crystal  space group  case  method  result
CaCd2Y  Fm-3m  -  r2SCAN  N(E) within ~0.2 eV of EF 0.549 states/eV per atom; mean Fermi velocity ⟨vF⟩ 6.125 10⁵ m/s; intraband plasma frequency ωp (isotropic average) 4.999 eV; ⟨ρλ⟩ (orientational average) 13.37 10⁻¹⁶ Ω m²
GeMg2Si  Amm2  -  r2SCAN+D3(BJ)  N(E) within ~0.2 eV of EF 0.311 states/eV per atom; intraband plasma frequency ωp (isotropic average) 5.614 eV; ⟨ρλ⟩ (orientational average) 14.20 10⁻¹⁶ Ω m²
AlGeSrZn2  I4mm  -  PBEsol+D3(BJ)  N(E) within ~0.2 eV of EF 0.221 states/eV per atom
LaHf2Zn  P4/mmm  -  LDA  N(E) within ~0.2 eV of EF 0.769 states/eV per atom; mean Fermi velocity ⟨vF⟩ 3.167 10⁵ m/s
MnNi5  Cmmm  -  LDA  N(E) within ~0.2 eV of EF 1.428 states/eV per atom; degree of spin polarisation around EF -14.66 %; largest local spin magnetic moment μ_spin 2.959 Bohr magnetons
Na2SSnTe3Zn  Cm  -  PBEsol+SOC  N(E) within ~0.2 eV of EF 0.083 states/eV per atom
Mo2Ta3Ti  P4/mmm  -  WC  N(E) within ~0.2 eV of EF 1.147 states/eV per atom
Cu2GaZr  Fm-3m  -2.25% uniaxial strain along [111]  LDA  N(E) within ~0.2 eV of EF 0.290 states/eV per atom; mean Fermi velocity ⟨vF⟩ 7.527 10⁵ m/s; strain energy 4.678 meV/atom; uniaxial normal stress (compression negative) -4.867 GPa
Mg3Ca  Pm-3m  on the lattice of Mg3Y  WC  N(E) within ~0.2 eV of EF 0.614 states/eV per atom
AgSi3Sr  I4mm  +2.4% biaxial strain in the (110) plane  r2SCAN  N(E) within ~0.2 eV of EF 0.217 states/eV per atom; strain energy 8.222 meV/atom; average in-plane stress (σxx + σyy)/2 (tensile > 0) 2.805 GPa
Ni3Ti2  C2/m  on the lattice of Ti2Pt3  HSE06  N(E) within ~0.2 eV of EF 0.597 states/eV per atom
Ru2TaW2  I4/mmm  -  PBEsol  N(E) within ~0.2 eV of EF 1.168 states/eV per atom; Hill shear modulus 66.08 GPa; Hill Young's modulus EH 183.1 GPa; elastic tensor component C11 333.3 GPa; elastic tensor component C12 248.3 GPa; elastic tensor component C13 243.6 GPa